compound	space group	system	theory	remark	result
rock-salt MgO with 2 Al for Mg and 2 N for O in 16 formula units	-	lowest arrangement found, stress-free, space group Fmmm, pseudocubic axes a ≤ b ≤ c	PBEsol	the same calculation in PBEsol on the r2SCAN+rVV10 structure missed its lab check	aa component of the electronic dielectric tensor 3.44; ε∞ along b 3.44; optical-frequency dielectric constant for E ∥ c 3.41
4H-SiC(0001) saturated with OH, one on every outermost Si atom	-	reaction O-H* + SiH3(NiPr2) → O-SiH3* + HNiPr2 (first ligand exchange), 0.98 nm² surface cell	HSE06-D3(BJ)//r2SCAN+rVV10	not checked against measurements; on the hexagonally stacked one of this polytype's two terraces	E_ads before reaction (negative = bound) -0.55 eV; reaction energy after desorption of the gaseous product, relative to the separated reactants -0.63 eV
the aqueous cleavage of the Si-O bond of Si(OH)2F-OSiH3 (a cluster model of SiO2) by F⁻	-	1 further explicit water, etchant at 1 mol/L, associative path	DLPNO-CCSD(T)/CBS//B3LYP-D4 plus ωB97M-V/SMD solvation	this method missed its lab check; with so few waters the barrier may be far off	ΔG‡ at 25 °C (maximum rise in G from the reactants or any prior minimum) 63.9 kJ mol⁻¹; log10 of the Eyring rate constant per bond (s⁻¹) at 25 °C and 1 M etchant 1.6
GaP	No. 216	S_P at the P core of the 30° Shockley partial dislocation, Burgers vector 1/6⟨112⟩, line along ⟨110⟩, glide plane (111), core structure: glide set, with its core atoms paired along the line, one defect per 15.4 Å of line	r2SCAN	not checked against measurements; includes the potential of a charged line, which depends on the cell	(+1/-1) transition level above the bulk valence band maximum for the defect at the dislocation core 0.33 eV
a free-standing (111) film of 6 cation layers cut from polar orthorhombic (Pca21) HfO2	-	polar axis c, with 1 × (OH⁻ added on the positive face and H⁺ added on the negative face), doped with 2 La for Hf and 1 O vacancy per 45 Å² cell, dopants in the outermost cation layer at the polarization's positive face	r2SCAN+rVV10	not checked against measurements; sensitive to the arrangement of H; the k-mesh can miss a band edge	ionization energy I at the face with positive polarization charge 5.49 eV; ionization energy (IE) at the face with negative polarization charge 6.30 eV; E_vac − E_CBM at the positive polar face 1.08 eV; EA (negative polar face) 1.89 eV; calculated E_gap (counting any surface states) 4.4 eV
RuAl(110) with 4.0 Cl per nm² on the terrace	-	etch step *RuCl2 + *Cl → RuCl3(g) (the Ru is an adatom, and takes Cl from the terrace), 1.00 nm² surface cell	RPBE//r2SCAN+rVV10	not checked against measurements; its electronic state is in doubt; r2SCAN+rVV10's magnetism here may be an artefact; the open-shell product is less sure	reaction energy to the separated products 3.29 eV; E_des(product) 2.54 eV; E_des (from the most stable adsorbed form found) 2.84 eV
amorphous In-Ga-Zn-O (In:Ga:Zn = 2:1:3)	-	O atom (neighbours Ga at 1.87 Å (which has 5 O), Zn at 1.97 Å (4 O), In at 2.18 Å (6 O), In at 2.49 Å (6 O)), quenched, defect-free, sample ID 6	HSE06 ΔSCF on r2SCAN geometries	not checked against measurements; a learned potential made the glass	EB(O 1s) − ⟨EB(O 1s, defect-free film)⟩ -0.49 eV
wurtzite AlN alloyed with Mg and W at 6.25% and 2.08% of the cation sites, respectively	-	stress-free, single Al₄₄Mg₃WN₄₈ special quasirandom structure, collective polarization reversal through the hexagonal-BN-like intermediate	r2SCAN+rVV10	this method missed its lab check; real films switch at far lower fields	forward intrinsic coercive field (maximum-slope estimate from the switching path) 25.3 MV/cm; Ec,int from the path's maximum slope, backward direction 26.5 MV/cm
TiAlN2	I41/amd	I migration by the interstitial mechanism, at rest I takes a site of N and pushes that atom out	r2SCAN	not checked against measurements; the small cell strains the interstitial, raising its energy; the small cell strains the saddle, raising its energy; a lower path may have been missed; reaching this path from the most stable site may cost more	activation barrier for 3D migration neglecting zero-point vibrational energy 4.25 eV; Em (3D diffusion, with ZPE) 4.24 eV
β-Si₃N₄(0001):F,NH (6.0 and 6.0 nm⁻²)	-	surface F atom (bonded to Si, and to Al of the adsorbate; level with the adsorbate-free surface's top heavy atom) beside intact adsorbed AlMe3, surface coverage 0.67 nm⁻²	PBEsol ΔSCF on r2SCAN+rVV10 geometries	its lab check passed, but had no case like this; at best metastable, as a reacted form is lower	F 1s binding energy (referenced to the vacuum level of the adsorbate-free surface, calibrated to one measured line) 692.48 eV
cubic Y2O3	Ia-3	Ge on Y's site next to Hf on Y's site, charge -1, spin 1/2, on the Y site with 6 O at a mean 2.28 Å and the Y site with 6 O at a mean 2.28 Å, about C1 symmetry, nucleus: Y with 6 O at 2.27 to 2.33 Å, 3.3 Å from the atom with the most spin	PBEsol on HSE06 geometries	the isotropic part lacks core polarization	isotropic HFCC of ⁸⁹Y -3.02 MHz; A_dip(⁸⁹Y) (A∥ = A_iso + 2A_dip) -0.82 MHz
ZrHfO₄	No. 7	N dopant on an O site (N_O), O site, 1 Hf + 2 Zr neighbours at a mean 2.11 Å, net moment 0 μB at charge +3 and 1 μB at charge +2, metastable form at charge +2	r2SCAN + one-dimensional multiphonon theory with HSE06 coupling	it has rearranged away from the named sites; the carrier changes its orbital on the way; one vibration describes it poorly; the host also self-traps holes; such values missed their lab check badly, and real capture can be far faster	direct nonradiative multiphonon hole capture cross section at T = 300 K, initial charge state +2 1e-23 cm²